First-principles data

- diamond cubic Si [Fd-3m], vacancy of Si next to interstitial Li, charge +1, spin 1, about Cs symmetry, nucleus: Si with 4 Si at 2.35 to 2.36 Å, 3.65 Å from the atom with the most spin, mean of 2 alike: hybrid DFT (HSE06) (remark: the isotropic part lacks core polarization) isotropic ²⁹Si hyperfine parameter A$_{iso}$ -8.35 MHz, anisotropic part b of the silicon-29 hyperfine interaction (where A∥ = a + 2b) -2.31 MHz
- 4H-SiC, defect pair of a C interstitial and H in an interstitial position, 4H polytype, charge 0, spin 1/2, about Cs symmetry, nucleus: Si with 4 C at 1.81 to 1.89 Å, 2.59 Å from the atom with the most spin, mean of 2 alike: DD-PBE0 on HSE06 geometries (remark: the isotropic part lacks core polarization) isotropic ²⁹Si hyperfine parameter A$_{iso}$ -85.7 MHz, anisotropic part b of the silicon-29 hyperfine interaction (where A∥ = a + 2b) -7.15 MHz
- beta-Si3N4 [P63/m], vacancy of Si, charge -1, spin 1/2, about C1 symmetry, nucleus: Si with 4 N at 1.69 to 1.75 Å, 1.69 Å from the atom with the most spin: hybrid DFT (HSE06) (remark: the isotropic part lacks core polarization) isotropic ²⁹Si hyperfine parameter A$_{iso}$ 27.7 MHz, anisotropic part b of the silicon-29 hyperfine interaction (where A∥ = a + 2b) -1.57 MHz
- α-quartz SiO$_{2}$ [P3$_{2}$21], F in an interstitial position, charge 0, spin 1/2, about C1 symmetry, nucleus: Si with 1 F at 1.62 Å and 4 O at 1.62 to 2.04 Å, 2.04 Å from the atom with the most spin: r2SCAN on HSE06 geometries (remark: the isotropic part lacks core polarization) isotropic ²⁹Si hyperfine parameter A$_{iso}$ 10.2 MHz, anisotropic part b of the silicon-29 hyperfine interaction (where A∥ = a + 2b) -0.51 MHz